Calculated properties

V₂W₂S₅Se₃ (P3m1); vdW-DF2; electronic density of states near the Fermi level (within about 0.4 eV): 0.225 states/eV per atom; degree of spin polarisation around E_F: -45.34 %; maximum local spin moment: 1.068 μ_B
NiIn2Te4 (I-4), Fe substituting for Ni, 1 in 5; HSE06; electronic density of states near the Fermi level (within about 0.4 eV): 0.010 states/eV per atom; net μ_spin per cell: 12 μ_B; maximum local spin moment: 3.632 μ_B
Pt₃Sn₂S₃Se₇ (P3m1), neutral Se vacancy (V_{Se}) (site 4 of 7), 45-atom host supercell; mBEEF; electronic density of states near the Fermi level (within about 0.4 eV): 0.184 states/eV per atom
NiRh₂Mg (I-4m2), neutral Mg-on-Ni antisite (Mg_{Ni}), 32-atom host supercell; HISS; electronic density of states near the Fermi level (within about 0.4 eV): 0.472 states/eV per atom
BiInMg₁₄ (P-6m2), neutral He at an interstitial site (Heᵢ), 48-atom host supercell; SCAN+rVV10; electronic density of states near the Fermi level (within about 0.4 eV): 0.392 states/eV per atom
PtMn₂Cr (P4/mmm), neutral Pt vacancy (V_{Pt}), 32-atom host supercell; PBEsol (remark: doubtful); electronic density of states near the Fermi level (within about 0.4 eV): 1.008 states/eV per atom; degree of spin polarisation around E_F: -26.10 %; net μ_spin per cell: 17.96 μ_B; maximum local spin moment: 2.208 μ_B
GaMnGe (P4/nmm), Ag replacing Mn (Ag_{Mn}), 1 in every 8 substituted; PBEsol; electronic density of states near the Fermi level (within about 0.4 eV): 0.567 states/eV per atom; degree of spin polarisation around E_F: -30.31 %; maximum local spin moment: 2.151 μ_B
tetragonal CuSrO₂, N replacing O (N_{O}), 1 in every 16 substituted; AM05; electronic density of states near the Fermi level (within about 0.4 eV): 0.370 states/eV per atom
Al₂ZnNi₂ (P4/mbm), neutral Ni-on-Zn antisite (Ni_{Zn}), 30-atom host supercell; HSE06; electronic density of states near the Fermi level (within about 0.4 eV): 0.220 states/eV per atom
AlAg₃ (C2/c), Au replacing Ag (Au_{Ag}) (next to 8 Ag and 4 Al), 1 in every 24 substituted; PBEsol; electronic density of states near the Fermi level (within about 0.4 eV): 0.282 states/eV per atom
AlInTi₂ (P4/mmm); r2SCAN; electronic density of states near the Fermi level (within about 0.4 eV): 0.750 states/eV per atom
TaTi₃C₂N₂ (R-3m), Zr replacing Ta (Zr_{Ta}), 1 in every 4 substituted; r2SCAN; electronic density of states near the Fermi level (within about 0.4 eV): 0.355 states/eV per atom
TiZr₄HfN₆ (Pm), O replacing N (O_{N}) (next to 2 Ti and 4 Zr), 1 in every 12 substituted; r2SCAN+D3(BJ); electronic density of states near the Fermi level (within about 0.4 eV): 0.341 states/eV per atom
ScHfZr6 (Amm2); TM; electronic density of states near the Fermi level (within about 0.4 eV): 0.984 states/eV per atom
CdCu₂Ca₅ (I4/mcm); r2SCAN+D3(BJ)-ATM+SOC; electronic density of states near the Fermi level (within about 0.4 eV): 0.654 states/eV per atom
Sn₂Pd₆Sc (P-62m), neutral Sc-on-Pd antisite (Sc_{Pd}) (13-fold site), 27-atom host supercell; PBEsol; electronic density of states near the Fermi level (within about 0.4 eV): 0.329 states/eV per atom
SrB₂NbO₆ (R-3); HSE06; electronic density of states near the Fermi level (within about 0.4 eV): 0.281 states/eV per atom
ScZr2Rh4Zn (R-3m), Au substituting for Zn, 1 in 4; r2SCAN; electronic density of states near the Fermi level (within about 0.4 eV): 0.509 states/eV per atom
Cu₉AuPt₂ (P4/mmm), neutral Cu-on-Au antisite (Cu_{Au}), 48-atom host supercell; r2SCAN; electronic density of states near the Fermi level (within about 0.4 eV): 0.315 states/eV per atom
Ti3Pt4Si4 (C2/m); r2SCAN+SOC; electronic density of states near the Fermi level (within about 0.4 eV): 0.474 states/eV per atom
Al₉Nb₂Ti (Fmmm), neutral O at an interstitial site (Oᵢ), 36-atom host supercell; PBEsol; electronic density of states near the Fermi level (within about 0.4 eV): 0.318 states/eV per atom
Zr₅Ge₃N (P6₃/mcm), B replacing N (B_{N}), 1 in every 4 substituted; r2SCAN; electronic density of states near the Fermi level (within about 0.4 eV): 0.461 states/eV per atom
3R-NbSe₂ (R3m), S replacing Se (S_{Se}) (site 1 of 2), 1 in every 32 substituted; r2SCAN+D3(BJ) (remark: doubtful: the cells may differ in a second way, such as a distortion that only some of them made, so their differences needn't come from the stated change); electronic density of states near the Fermi level (within about 0.4 eV): 0.646 states/eV per atom
Zr5C4N (C2/m); HSE06; electronic density of states near the Fermi level (within about 0.4 eV): 0.130 states/eV per atom
Fe₂MnSi (Fm-3m), In replacing Fe (In_{Fe}), 25% In substitution; TM; electronic density of states near the Fermi level (within about 0.4 eV): 0.855 states/eV per atom; degree of spin polarisation around E_F: 3.30 %; net μ_spin per cell: 7.764 μ_B; maximum local spin moment: 2.929 μ_B
Ag₆Au₈Pt (R-3); LDA; electronic density of states near the Fermi level (within about 0.4 eV): 0.275 states/eV per atom
Zr₃Se₂Te₄ (P-3m1), Bi replacing Se (Bi_{Se}), 1 in every 8 substituted; LDA; electronic density of states near the Fermi level (within about 0.4 eV): 0.325 states/eV per atom
Fe₅HfB₂ (Immm); r2SCAN; electronic density of states near the Fermi level (within about 0.4 eV): 0.383 states/eV per atom; degree of spin polarisation around E_F: -2.79 %; maximum local spin moment: 2.445 μ_B
Ga₄Pt₆La (P-6m2), neutral Pt vacancy (V_{Pt}) (11-fold site), 33-atom host supercell; r2SCAN; electronic density of states near the Fermi level (within about 0.4 eV): 0.386 states/eV per atom
Ga₂AgSc₈ (C2/m), neutral Ga vacancy (V_{Ga}), 33-atom host supercell; HSE06; electronic density of states near the Fermi level (within about 0.4 eV): 0.775 states/eV per atom
Pt₃Ti₂S₅Se₅ (P3m1); r2SCAN+D3(BJ); electronic density of states near the Fermi level (within about 0.4 eV): 0.236 states/eV per atom
Ag₃CuHf₄Ge₈ (I-42m); r2SCAN; electronic density of states near the Fermi level (within about 0.4 eV): 0.357 states/eV per atom; ΔH_mix relative to HfCuGe₂ (P4/nmm) and HfAgGe₂ (P4/nmm): 15.29 meV atom⁻¹